methylated a-SiO2 (SiOCH model) with 2.8 Si-CH3 and 1.4 OH per nm², tetrakis(dimethylamido)hafnium adsorbed on a full inhibitor layer of (dimethylamino)trimethylsilane (bound by SiMe3(NMe2) + H* → SiC3H9* + C2H7N; 0.7 per nm²), 1.45 nm² cell
functional: r2SCAN+rVV10
remark: not checked against measurements; one patch of a glass that a learned potential made; the slab may have a lower form
molecular adsorption energy, E(surface + molecule) − E(surface) − E(molecule): -0.86 eV